DFT results

near-interfacial H_i defect in an a-HfO2/a-SiO2 stack, 1.8 Å into the amorphous HfO2 from interface 1, bonded to 1 O at charge +1, bonded to 2 Hf at charge -1 by TASK (remark: one site in one model; a metastable level in HSE06; the H stays a proton, with its electrons on the stack's own atoms; not converged with the cell's size; its depth differs with its charge; the same calculation in HSE06 missed its lab check) → defect level (+1/0) above E_V of a-HfO2 4.56 eV